{"formula": "SeS", "sg": "C2", "case": "free holes", "xc": "r²SCAN+SOC", "absolute Seebeck coefficient S(T = 600 K) at doping level N = 1e+18 cm⁻³ [μV/K]": 691, "absolute Seebeck coefficient S(T = 600 K) at doping level N = 1e+19 cm⁻³ [μV/K]": 494, "absolute Seebeck coefficient S(T = 600 K) at doping level N = 1e+20 cm⁻³ [μV/K]": 300, "absolute Seebeck coefficient S(T = 600 K) at doping level N = 1e+21 cm⁻³ [μV/K]": 137}
{"formula": "ordered Ba2Ge0.5Si0.5S4", "sg": "Pmc21", "xc": "r²SCAN+rVV10 and r²SCAN", "single-crystal elastic constant C11 [GPa]": 83.6, "single-crystal elastic constant C12 [GPa]": 19.2, "single-crystal elastic constant C13 [GPa]": 28.8, "single-crystal elastic constant C22 [GPa]": 50.6, "single-crystal elastic constant C23 [GPa]": 32.1, "single-crystal elastic constant C33 [GPa]": 82.0}
{"formula": "La7Ni3", "sg": "P63mc", "xc": "r²SCAN", "rms atomic displacement of lanthanum per Cartesian direction at 298 K [angstrom]": 0.148, "rms atomic displacement of nickel per Cartesian direction at 298 K [angstrom]": 0.157}
{"formula": "Sr6GaN5", "sg": "P63/mcm", "xc": "r²SCAN", "pressure dependence ∂νi/∂P of the highest-frequency vibration [cm-1/GPa]": 9.0, "Grüneisen parameter of the highest-frequency mode": 0.93, "minimum Grüneisen coefficient of vibrational modes with wavenumbers of at least 50 cm-1": 0.1, "elastic bulk modulus [GPa]": 67}
{"formula": "Ca2PtO4", "sg": "Cmmm", "xc": "r²SCAN", "isochoric specific heat capacity (298 K) [kJ/(kg K)]": 0.401}
{"formula": "Sr2GdRuO6", "sg": "P21/c", "xc": "r²SCAN", "rms displacement u_rms of Ru along [100] at T = 298 K [angstrom]": 0.055, "b-axis RMS displacement of Ru at 298 K [angstrom]": 0.055, "r.m.s. amplitude of thermal vibration of Ru along the c-axis at T = 298 K [angstrom]": 0.055, "rms displacement u_rms of O along [100] at T = 298 K [angstrom]": 0.090, "b-axis RMS displacement of O at 298 K [angstrom]": 0.093, "r.m.s. amplitude of thermal vibration of O along the c-axis at T = 298 K [angstrom]": 0.092}
{"formula": "AgSeO4", "sg": "C2/c", "case": "T/K = 300", "xc": "r²SCAN", "cubic-to-harmonic force ratio in percent at classical thermal displacements": 17, "four-phonon percentage of the total scattering rate of heat-carrying phonons": 25, "off-diagonal contribution to lattice thermal conductivity in percent": 9}
{"formula": "BaIrCuAl5", "sg": "Imm2", "xc": "PBEsol+SOC", "bulk resistivity at room temperature [μΩ cm]": 19.0}